DFT results

Calculations on the neutral iridium vacancy (site 1 of 2) in BaLa8Ir4 (P-1) (26 atoms/cell) with r2SCAN yield a mean outward shift of the defect site's first shell of neighbours of 0.053 Å and a largest shift of a host atom of 0.100 Å. With r2SCAN, we obtain for the neutral scandium vacancy (6-fold site) in Sc5CuS8 (F-43m) (28 atoms/cell) a mean outward shift of the defect site's first shell of neighbours of 0.082 Å and a largest shift of a host atom of 0.171 Å. With r2SCAN, we obtain for the neutral palladium vacancy (site 1 of 3) in Pd5CuSn2 (Pbam) (32 atoms/cell) a mean outward shift of the defect site's first shell of neighbours of -0.035 Å and a largest shift of a host atom of 0.073 Å. With r2SCAN, we obtain for a neutral Ta vacancy (site 2 of 2) in ZrTa3C4 (R-3m) (32-atom cell) a mean outward shift of the defect site's first shell of neighbours of 0.053 Å and a largest shift of a host atom of 0.079 Å. Calculations on the neutral phosphorus vacancy (4-fold site) in Sr3Ag2Zn2P4 (P-3m1) (33 atoms/cell) with PBEsol yield a mean outward shift of the defect site's first shell of neighbours of -0.063 Å and a largest shift of a host atom of 0.557 Å. With r2SCAN, we obtain for the neutral carbon vacancy in Zr3TaC2N2 (R-3m) (32 atoms/cell) a mean outward shift of the defect site's first shell of neighbours of 0.070 Å and a largest shift of a host atom of 0.088 Å. Calculations on the neutral lanthanum vacancy in CaLaCo4 (F-43m) (24 atoms/cell) with r2SCAN yield a mean outward shift of the defect site's first shell of neighbours of -0.094 Å and a largest shift of a host atom of 0.561 Å. With r2SCAN, we obtain for the neutral platinum vacancy in Ba2Pt6GaAs (R-3m) (30 atoms/cell) a mean outward shift of the defect site's first shell of neighbours of 0.114 Å and a largest shift of a host atom of 0.308 Å.